Simulation summary

## PbSnPBi in R3m
r2SCAN+rVV10 results
near-Fermi-level density of states (DOS, window half-width ≈ 0.2 eV): 0.386 states/eV per atom

## CsLaTiNbO$_{6}$ in F-43m
LDA (VWN) results
near-Fermi-level density of states (DOS, window half-width ≈ 0.2 eV): 0.224 states/eV per atom

## AlCu in P4/mmm, +1.5% biaxial strain in the (001) plane
r²SCAN results
near-Fermi-level density of states (DOS, window half-width ≈ 0.2 eV): 0.287 states/eV per atom
average Fermi velocity: 9.182 10⁵ m/s
average in-plane normal stress (+ tensile, − compressive): 1.637 GPa

## SbVC$_{2}$ in P6$_{3}$mc
GGA-PBE results
near-Fermi-level density of states (DOS, window half-width ≈ 0.2 eV): 0.603 states/eV per atom

## copper(II) chloride, ultrathin sheet, +0.5% biaxial strain in its plane
r²SCAN results
near-Fermi-level density of states (DOS, window half-width ≈ 0.2 eV): 1.114 states/eV per atom
maximum local spin moment: 0.000 Bohr magnetons

## ZrV$_{2}$N$_{3}$ in I4/mmm, on the lattice of ZrTi2N3
GGA-PBEsol results
near-Fermi-level density of states (DOS, window half-width ≈ 0.2 eV): 0.692 states/eV per atom

## Al$_{2}$Ru in P-3m1
GGA-PBE results
near-Fermi-level density of states (DOS, window half-width ≈ 0.2 eV): 0.614 states/eV per atom
average Fermi velocity: 5.071 10⁵ m/s

## YCo$_{2}$Si$_{2}$ in I4/mmm
r²SCAN results
near-Fermi-level density of states (DOS, window half-width ≈ 0.2 eV): 0.446 states/eV per atom

## Pt4AgLiIn2 in P4/mmm, on the lattice of Pt4AgCuIn2
PW91 results
near-Fermi-level density of states (DOS, window half-width ≈ 0.2 eV): 0.264 states/eV per atom

## WNbSe$_{4}$, ultrathin sheet
PBEsol+SOC results
near-Fermi-level density of states (DOS, window half-width ≈ 0.2 eV): 0.652 states/eV per atom

## SnSi$_{4}$CGe$_{4}$ in R3m
GFN1-xTB (tight binding) results
near-Fermi-level density of states (DOS, window half-width ≈ 0.2 eV): 0.115 states/eV per atom

## TiMoS$_{2}$Se$_{2}$ in P3m1, -1.5% uniaxial strain along [1-100], other dimensions held
PBE+D3(BJ) results
remark: doubtful
near-Fermi-level density of states (DOS, window half-width ≈ 0.2 eV): 0.221 states/eV per atom

## ordered Sn$_{0.25}$Si$_{0.75}$ in P3m1
SCAN results
near-Fermi-level density of states (DOS, window half-width ≈ 0.2 eV): 0.056 states/eV per atom

## A15 V$_{3}$Sn, +1.5% biaxial strain in the (001) plane, other dimensions held
BLYP results
near-Fermi-level density of states (DOS, window half-width ≈ 0.2 eV): 1.514 states/eV per atom

## ordered Zr$_{0.5}$Ti$_{0.5}$H in Pmmm, -2% biaxial strain in the (010) plane
GGA-PBEsol results
near-Fermi-level density of states (DOS, window half-width ≈ 0.2 eV): 0.596 states/eV per atom
average Fermi velocity: 2.842 10⁵ m/s
strain energy: 6.822 meV/atom
average in-plane normal stress (+ tensile, − compressive): -4.610 GPa

## HfWB in P3m1, on the lattice of HfWC
r²SCAN results
near-Fermi-level density of states (DOS, window half-width ≈ 0.2 eV): 0.681 states/eV per atom
average Fermi velocity: 3.742 10⁵ m/s
VRH shear modulus G: 64.24 GPa
Hill-averaged Young's modulus: 177.1 GPa
C$_{11}$: 446.9 GPa
C$_{12}$: 118.9 GPa

## In4C2Ge in R3m
GGA-PBE results
near-Fermi-level density of states (DOS, window half-width ≈ 0.2 eV): 0.300 states/eV per atom

## PdPtNi in P3m1
r2SCAN+rVV10 results
near-Fermi-level density of states (DOS, window half-width ≈ 0.2 eV): 0.760 states/eV per atom
average Fermi velocity: 4.684 10⁵ m/s
spin polarization around the Fermi energy: -57.48 %
maximum local spin moment: 1.094 Bohr magnetons

## fluorite-type CoSi2 in Fm-3m, -3% uniaxial strain along [111], other dimensions held
GGA-PBEsol results
near-Fermi-level density of states (DOS, window half-width ≈ 0.2 eV): 0.328 states/eV per atom
average Fermi velocity: 7.596 10⁵ m/s
uniaxial stress σ (positive in tension): -10.85 GPa

## InBSb$_{2}$ in R3m
GGA-PBEsol results
near-Fermi-level density of states (DOS, window half-width ≈ 0.2 eV): 0.235 states/eV per atom
average Fermi velocity: 4.673 10⁵ m/s

## Rh$_{3}$Ag$_{3}$Sb$_{2}$ in P4mm
r²SCAN results
near-Fermi-level density of states (DOS, window half-width ≈ 0.2 eV): 0.533 states/eV per atom

## Al$_{2}$Cu in P-3m1, +4.5% biaxial strain in the (11-20) plane
GGA-PBE results
near-Fermi-level density of states (DOS, window half-width ≈ 0.2 eV): 0.269 states/eV per atom
average Fermi velocity: 10.37 10⁵ m/s
strain energy: 30.80 meV/atom
average in-plane normal stress (+ tensile, − compressive): 6.778 GPa

## NbWS4 in P-6m2, +1% biaxial strain in the (0001) plane
DFT-LDA results
near-Fermi-level density of states (DOS, window half-width ≈ 0.2 eV): 0.437 states/eV per atom

## ScNbGe$_{2}$ in Amm2
rSCAN results
near-Fermi-level density of states (DOS, window half-width ≈ 0.2 eV): 0.528 states/eV per atom
average Fermi velocity: 3.920 10⁵ m/s